Computed values

According to r²SCAN, the Pa-Co compound PaCo3 (Pm-3m) has a mean atomic volume of 13.6 Å3/atom.

At the r²SCAN level, the La-Y-Cu compound LaY2Cu4 (Immm) shows a magnetic moment of 0.00 μ_B/atom.

At the r²SCAN level, BaCu5S4 (barium copper sulfide) (Imm2) shows a magnetic moment of 0.00 μ_B/atom.

According to r²SCAN, Cs2Al2Si3O10 (Fdd2) has a D_calc of 3.35 g cm⁻³, a decomposition energy (negative if stable) of 12 meV per atom and an E_coh per atom of 6.04 eV atom⁻¹.

According to r²SCAN, TiP4 (titanium phosphide) (C2/c) has a mean atomic volume of 17.3 Å3/atom.

According to GGA-PBE, the (10-10) surface of LiBa3N (P63/mmc) has a surface energy of 0.24 J/m2.

According to r²SCAN, the Th-Ag-Au compound ThAgAu2 (Pmmn) has a D_calc of 13.98 g cm⁻³, an E_coh per atom of 4.48 eV atom⁻¹ and a total density of states (TDOS) at EF of 0.567 per eV per atom.

According to r²SCAN, the Ba-Sc-Ru compound BaSc5Ru4 (P4/nmm) has a formation energy of -0.46 eV atom⁻¹.

At the r²SCAN level, OsB2 (P63/mmc) shows a magnetic moment of 0.00 μ_B/atom.

According to r²SCAN, the (100) surface of Ta3Sn (Pm-3n) has a WF of 4.03 eV.

At the r2SCAN+rVV10 level, KAgThCl6 (potassium silver thorium chloride) (P-6) shows a mean atomic volume of 24.5 Å3/atom.

At the r2SCAN+rVV10 level, palladium(II) selenide (PdSe) (R-3m) shows a D_calc of 7.96 g cm⁻³, a decomposition energy (negative if stable) of 140 meV per atom, an E_coh per atom of 3.81 eV atom⁻¹ and a total density of states (TDOS) at EF of 0.54 per eV per atom. Experiment gives PdSe (P42/m) a density of 7.8 g/cm³.

At the the study of a defect in DD-RSH-CAM (on r2SCAN's structures) level, O vacancy in Li2SrO2 (P-3m1) shows an anion vacancy donor level below the conduction band minimum (DD-RSH-CAM) of 2.48 eV, an EA − E_VBM of the defect (DD-RSH-CAM) of 7.06 eV and a deepest defect level from the nearest band edge (DD-RSH-CAM) of 3.76 eV.

At the GGA-PBE level, CsBaInTe3 (cesium barium indium telluride) (Cmcm) (compare: mixture) shows an equilibrium volume V0 (GGA-PBE) of 47.53 Å3/atom and a PBE formation energy of -1.079 eV atom⁻¹.

At the learned potential, on a structure that it relaxed and DFT didn't level, a (001)-oriented surface of Rh-Pt-Au compound Rh2Pt2Au (I4/mmm) shows a MLIP adsorption energy E_ads of N at the MLIP-relaxed geometry of 1.96 eV, a MLIP adsorption energy E_ads of O at the MLIP-relaxed geometry of 2.52 eV and a MLIP adsorption energy difference (N minus O) at MLIP-optimized geometries of -0.57 eV.

According to HSE (33% exact exchange) defect energies in mass action, SnSe:Na (N_Na = 10^19.65 cm⁻³, T_growth = 700 °C, anion share = 1) (remark: in holes, at the solubility limit) has a log10 of the maximum achievable doping in cm⁻³ of 20.15.